With r2SCAN, we obtain for the orthorhombic cadmium manganese tin oxide CdMnSn2O7(101) surface (space group Cmcm, orthorhombic) (remark: the crystal distorts in a learned potential) an IE (semilocal DFT) of 7.15 eV and a semi-local DFT electron affinity (EA) of 5.61 eV.
With r2SCAN+rVV10, we obtain for the triclinic MgNiIn4Al4F30(001) surface (space group P-1, triclinic) (remark: about 0.5 eV less on a face of like energy; a learned potential puts a cut that couldn't be used 0.09 J/m² lower) an IE (semilocal DFT) of 10.98 eV and a semi-local DFT electron affinity (EA) of 8.89 eV.
Calculations on the orthorhombic SiBAsO6(100) surface (space group P212121, orthorhombic) (against: CdTe) with r2SCAN+rVV10 yield an IE (semilocal DFT) of 10.08 eV and a semi-local DFT electron affinity (EA) of 4.69 eV.
With r2SCAN+rVV10, we obtain for the monoclinic bismuth indium fluoride BiInF8(001) surface (space group C2/m, monoclinic) (remark: the crystal distorts in a learned potential) an IE (semilocal DFT) of 10.93 eV and a semi-local DFT electron affinity (EA) of 7.37 eV.
With r2SCAN+rVV10, we obtain for the orthorhombic cesium lithium aluminum arsenide Cs2LiAlAs2(010) surface (space group Ibam, orthorhombic) an IE (semilocal DFT) of 1.50 eV and a semi-local DFT electron affinity (EA) of -0.16 eV.
With r2SCAN+rVV10, we obtain for the tetragonal Zn2GeO4(001) surface (space group P4122, tetragonal) an IE (semilocal DFT) of 6.44 eV and a semi-local DFT electron affinity (EA) of 4.00 eV.
Calculations on the trigonal strontium magnesium nitride SrMg2N2(01-11) surface (space group P-3m1, trigonal) with r2SCAN+rVV10 yield an IE (semilocal DFT) of 3.03 eV and a semi-local DFT electron affinity (EA) of 0.59 eV.
With r2SCAN, we obtain for the monoclinic thorium hafnium oxide ThHf2O6(10-1) surface (space group C2/m, monoclinic) (against: GaN) an IE (semilocal DFT) of 6.97 eV and a semi-local DFT electron affinity (EA) of 1.34 eV.
With r2SCAN+rVV10, we obtain for the hexagonal rubidium lithium scandium oxide RbLi2Sc3O6(0001) surface (space group P63/mmc, hexagonal) an IE (semilocal DFT) of 1.15 eV and a semi-local DFT electron affinity (EA) of -2.93 eV.
With r2SCAN+rVV10, we obtain for the orthorhombic cesium yttrium magnesium selenide CsYMgSe3(010) surface (space group Cmcm, orthorhombic) (remark: about 0.3 eV less on a face of like energy) an IE (semilocal DFT) of 3.66 eV and a semi-local DFT electron affinity (EA) of 0.85 eV.
With r2SCAN+rVV10, we obtain for the orthorhombic zinc chromium oxide ZnCrO4(011) surface (space group Cmcm, orthorhombic) an IE (semilocal DFT) of 8.12 eV and a semi-local DFT electron affinity (EA) of 5.92 eV.
With r2SCAN+rVV10, we obtain for the (010) surface of NbVO2F6 (space group Amm2) an IE (semilocal DFT) of 10.03 eV and a semi-local DFT electron affinity (EA) of 7.20 eV.
With r2SCAN+rVV10, we obtain for the orthorhombic Cs3CaMgZnAs3(100) surface (space group Aem2, orthorhombic) an IE (semilocal DFT) of 1.59 eV and a semi-local DFT electron affinity (EA) of 0.31 eV.
Calculations on the (0001) surface of GaPHCl (space group P-3m1) with r2SCAN+rVV10 yield an IE (semilocal DFT) of 7.82 eV and a semi-local DFT electron affinity (EA) of 5.58 eV.
Calculations on the monoclinic Rb2TeO3(100) surface (space group P21/c, monoclinic) (against: Si) with r2SCAN+rVV10 yield an IE (semilocal DFT) of 4.50 eV and a semi-local DFT electron affinity (EA) of 0.28 eV.
Calculations on the (001) surface of W3Mo6Se4S38 (space group C2) (against: water) with r2SCAN+rVV10 yield an IE (semilocal DFT) of 5.84 eV and a semi-local DFT electron affinity (EA) of 3.98 eV.
With r2SCAN+rVV10, we obtain for the hexagonal sodium telluride Na2Te(11-22) surface (space group P63/mmc, hexagonal) an IE (semilocal DFT) of 4.90 eV and a semi-local DFT electron affinity (EA) of 2.63 eV.
With r2SCAN+rVV10, we obtain for the α-SrSiO3(10-1) surface (space group C2/c, monoclinic) an IE (semilocal DFT) of 7.24 eV and a semi-local DFT electron affinity (EA) of 1.99 eV.
With r2SCAN+rVV10, we obtain for the orthorhombic K2AlICl4(110) surface (space group Pbcm, orthorhombic) (remark: about 0.8 eV more on a face of like energy) an IE (semilocal DFT) of 5.16 eV and a semi-local DFT electron affinity (EA) of 1.41 eV.
With r2SCAN+rVV10, we obtain for the monoclinic RbW2O4F5(001) surface (space group P2/c, monoclinic) an IE (semilocal DFT) of 9.42 eV and a semi-local DFT electron affinity (EA) of 6.08 eV.
With r2SCAN+rVV10, we obtain for the (001) surface of RbLiO (space group P4/nmm) an IE (semilocal DFT) of 1.34 eV and a semi-local DFT electron affinity (EA) of -1.46 eV.
With r2SCAN, we obtain for the (100) surface of BaAlGeN3 (space group P21) an IE (semilocal DFT) of 3.32 eV and a semi-local DFT electron affinity (EA) of -0.06 eV.
With r2SCAN+rVV10, we obtain for the orthorhombic potassium copper phosphide K2CuP(100) surface (space group Cmcm, orthorhombic) an IE (semilocal DFT) of 1.56 eV and a semi-local DFT electron affinity (EA) of 0.26 eV.
Calculations on the tetragonal RbPb2I4Br(001) surface (space group I4/mcm, tetragonal) with r2SCAN+rVV10 (remark: about 0.9 eV more on a face of like energy; the crystal distorts in a learned potential) yield an IE (semilocal DFT) of 5.25 eV and a semi-local DFT electron affinity (EA) of 2.57 eV.
With r2SCAN+rVV10, we obtain for the hexagonal Cd(OH)F(10-10) surface (space group P63mc, hexagonal) (atoms: as cut) an IE (semilocal DFT) of 7.98 eV and a semi-local DFT electron affinity (EA) of 5.39 eV.
Calculations on the rhombohedral Na3(CO3)F(0001) surface (space group R-3c, rhombohedral) with r2SCAN+rVV10 (remark: about 1.5 eV less on a face of like energy) yield an IE (semilocal DFT) of 5.66 eV and a semi-local DFT electron affinity (EA) of 0.43 eV.
Calculations on the tetragonal HgZn15Ga2Al2S16Cl12(001) surface (space group P-4, tetragonal) with r2SCAN+rVV10 yield an IE (semilocal DFT) of 8.52 eV and a semi-local DFT electron affinity (EA) of 6.37 eV.
With r2SCAN+rVV10, we obtain for the (010) surface of Tl4Al2SiTe2S5 (space group P-1) an IE (semilocal DFT) of 4.33 eV and a semi-local DFT electron affinity (EA) of 3.10 eV.
Calculations on the monoclinic mercury vanadium oxide HgV2O6(201) surface (space group C2/m, monoclinic) with r2SCAN+rVV10 yield an IE (semilocal DFT) of 7.71 eV and a semi-local DFT electron affinity (EA) of 5.40 eV.
With r2SCAN+rVV10, we obtain for the (110) surface of Rb3TeF (space group Pm-3m) an IE (semilocal DFT) of 2.38 eV and a semi-local DFT electron affinity (EA) of -0.47 eV.
Calculations on the monoclinic SrSiN2(100) surface (space group P21/c, monoclinic) with r2SCAN+rVV10 yield an IE (semilocal DFT) of 2.21 eV and a semi-local DFT electron affinity (EA) of -1.12 eV.
Calculations on the orthorhombic GaOF(001) surface (space group Pmmn, orthorhombic) with r2SCAN+rVV10 yield an IE (semilocal DFT) of 8.36 eV and a semi-local DFT electron affinity (EA) of 4.77 eV.